Computed values

formula	space group	case	functional	remark	result
indium phosphide	F-43m	Ge on In's site at the P core of the 90° Shockley partial, Burgers vector 1/6⟨112⟩, line along ⟨110⟩, glide plane (111), core structure: glide set, with the double-period reconstruction, one defect per 16.7 Å of line	r²SCAN	not checked against measurements; includes the potential of a charged line, which depends on the cell	(+1/-1) transition level above the bulk valence band maximum for the defect at the dislocation core 0.82 eV
cadmium telluride	F-43m	N on Te's site at the Te core of the 30° Shockley partial, Burgers vector 1/6⟨112⟩, line along ⟨110⟩, glide plane (111), lowest core structure found, one defect per 18.5 Å of line	r²SCAN	not checked against measurements; includes the potential of a charged line, which depends on the cell	(+1/-1) transition level above the bulk valence band maximum for the defect at the dislocation core 0.83 eV
aluminum antimonide	F-43m	Cd on Al's site at the Al core of the 90° Shockley partial, Burgers vector 1/6⟨112⟩, line along ⟨110⟩, glide plane (111), core structure: glide set, with the double-period reconstruction, one defect per 17.5 Å of line	HSE06 on r2SCAN geometries	not checked against measurements; includes the potential of a charged line, which depends on the cell	(+1/-1) transition level above the bulk valence band maximum for the defect at the dislocation core 0.80 eV
GaAs	F-43m	S on As's site at the As core of the Frank partial of vacancy type, Burgers vector 1/3⟨111⟩, line along ⟨110⟩, fault plane (111), lowest core structure found, one defect per 16.0 Å of line	HSE06 on r2SCAN geometries	not checked against measurements; includes the potential of a charged line, which depends on the cell	(+1/-1) transition level above the bulk valence band maximum for the defect at the dislocation core 0.94 eV
silicon	Fd-3m	interstitial Ru at the perfect 60° dislocation, Burgers vector 1/2⟨110⟩, line along ⟨110⟩, glide plane (111), core structure: glide set, with a 5/7 ring and its core atoms paired along the line, one defect per 15.4 Å of line	r²SCAN	not checked against measurements	(0/-1) transition level above the bulk valence band maximum for the defect in bulk material 0.77 eV
BAs	F-43m	N on As's site at the As core of the 30° Shockley partial, Burgers vector 1/6⟨112⟩, line along ⟨110⟩, glide plane (111), core structure: glide set, with its core atoms paired along the line, one defect per 13.5 Å of line	HSE06 on r2SCAN geometries	not checked against measurements; includes the potential of a charged line, which depends on the cell	(0/-2) transition level above the bulk valence band maximum for the defect at the dislocation core 0.34 eV
silicon carbide	F-43m	V on Si's site at the C core of the Lomer edge dislocation, Burgers vector 1/2⟨110⟩, line along ⟨110⟩, glide plane (001), core structure: 5/7 ring, one defect per 12.3 Å of line	r²SCAN	not checked against measurements; the crystal between the cell's cores is strongly sheared	(+1/0) transition level above the bulk valence band maximum for the defect at the dislocation core 0.58 eV; (0/-1) transition level above the bulk valence band maximum for the defect at the dislocation core 1.07 eV; (+1/0) transition level above the bulk valence band maximum for the defect in bulk material 1.07 eV
gallium nitride	P6₃mc	Ti on Ga's site at the threading edge (a-type) dislocation, Burgers vector 1/3⟨11-20⟩, line along [0001], glide plane (1-100), core structure: 8 ring, one defect per 10.4 Å of line	r²SCAN	not checked against measurements	(+1/0) transition level above the bulk valence band maximum for the defect at the dislocation core 1.76 eV; (0/-1) transition level above the bulk valence band maximum for the defect at the dislocation core 1.78 eV